Crystal	Space group	Method	Result
CrIr3	Pm-3m, No. 221	r2SCAN meta-GGA	electrons per atom (filled shells, Cr 3d) 5.0; band centre from the Fermi level (filled shells, Cr 3d) -2.45 eV; electrons per atom (filled shells, Ir 5d) 7.8; band centre from the Fermi level (filled shells, Ir 5d) -3.73 eV
BaLaAuSe2S	Cmcm, No. 63	r2SCAN+rVV10	electrons per atom (filled shells, Ba 5p) 6.0; band centre from the valence band top (filled shells, Ba 5p) -12.75 eV; electrons per atom (filled shells, La 5d) 1.9; electrons per atom (filled shells, La 4f) 0.2; band centre from the valence band top (filled shells, La 4f) -1.37 eV; electrons per atom (filled shells, Au 5d) 9.7